Simulation summary

compound; case; theory; remark; result
Ir(CH2CHCH2)3 adsorbed on Ir(211) with an H precoverage of 5.5 nm⁻²; cell cross-section 1.82 nm^2; rev-vdW-DF2; this method missed its lab check on clean surfaces; "adsorption energy (negative values indicate binding) -3.62 eV; ΔE_ads relative to the clean surface (positive = weaker adsorption) 1.90 eV"
N(CH3)2-precovered Mo(110) (4.5 N(CH3)2 per nm²) with adsorbed CH3CH2OH; cell cross-section 1.12 nm^2; rev-vdW-DF2; "this method missed its lab check on clean surfaces; the layer rearranges into a higher form than its reference, and a lower one may exist"; adsorption energy (negative values indicate binding) -0.32 eV